Simulation summary

formula & space group & case & method & remark & result \\
\hline
Ca8Y & I4/mmm, no. 139 & - & PBEsol & - & density of states within about 0.4 eV of the Fermi energy 1.424 states/eV per atom \\
La3NiIr2Zn3 & P-62m, no. 189 & - & LAK & - & density of states within about 0.4 eV of the Fermi energy 0.547 states/eV per atom \\
Ir7In & Fm-3m & neutral Ir vacancy (next to 12 Ir), 32-atom cell & vdW-DF-cx & - & density of states within about 0.4 eV of the Fermi energy 0.819 states/eV per atom \\
Mn2Pd5Cu & I4/mmm, no. 139 & Ni on the Cu site, site fraction 1/4 & HSE06 & - & density of states within about 0.4 eV of the Fermi energy 0.363 states/eV per atom; spin polarization near the Fermi level -21.44 %; net spin magnetisation per cell 39.81 Bohr magnetons; maximum local spin moment 4.471 Bohr magnetons \\
Fe4CoPd2Cu & P4/mmm, no. 123 & - & N12 & - & density of states within about 0.4 eV of the Fermi energy 0.972 states/eV per atom; spin polarization near the Fermi level -47.44 %; maximum local spin moment 2.604 Bohr magnetons \\
Nb6PtAg & Pm-3, no. 200 & - & HSE12 & - & density of states within about 0.4 eV of the Fermi energy 0.766 states/eV per atom \\
CeC3O6H3 & R3m, no. 160 & - & PBEsol & - & density of states within about 0.4 eV of the Fermi energy 0.506 states/eV per atom; spin polarization near the Fermi level 93.05 %; maximum local spin moment 0.925 Bohr magnetons \\
Mg3YCu8 & P1, no. 1 & neutral Cu vacancy (site 3 of 4), periodic cell with 36 atoms & r²SCAN & - & density of states within about 0.4 eV of the Fermi energy 0.439 states/eV per atom \\
W2B & I4/mcm, no. 140 & P on the B site, site fraction 1/8 & vdW-DF3-opt2 & - & density of states within about 0.4 eV of the Fermi energy 0.568 states/eV per atom \\
Au5Ag4In3 & Cm, no. 8 & neutral antisite Au on the Ag sublattice (next to 3 Ag, 6 Au and 3 In), periodic cell with 36 atoms & PBEsol & doubtful & density of states within about 0.4 eV of the Fermi energy 0.264 states/eV per atom \\
Zr4PtCu & P2/m, no. 10 & - & PBEsol & - & density of states within about 0.4 eV of the Fermi energy 0.737 states/eV per atom \\
Mo3ReS4Se4 & Pmm2, no. 25 & neutral Se vacancy (next to 3 Mo), periodic cell with 24 atoms & GFN1-xTB (tight binding) & doubtful: it relaxed to a cell whose proportions differ from the given one's by over 8% & density of states within about 0.4 eV of the Fermi energy 0.399 states/eV per atom \\
LaRhPdGa2 & I-4m2, no. 119 & Au on the Pd site, site fraction 1/5 & r²SCAN & - & density of states within about 0.4 eV of the Fermi energy 0.611 states/eV per atom \\
PdTa2S4Te2 & C2/m & - & r2SCAN+D3(BJ) & - & density of states within about 0.4 eV of the Fermi energy 0.194 states/eV per atom \\
Ca4MgAg & P4/mmm, no. 123 & Li on the Ag site, site fraction 1/4 & r²SCAN & - & density of states within about 0.4 eV of the Fermi energy 0.866 states/eV per atom \\
MgFe2 & Fd-3m, no. 227 & Cu on the Mg site, site fraction 1/8 & AM05 & - & density of states within about 0.4 eV of the Fermi energy 0.998 states/eV per atom; spin polarization near the Fermi level -20.65 %; net spin magnetisation per cell 26.47 Bohr magnetons; maximum local spin moment 1.701 Bohr magnetons \\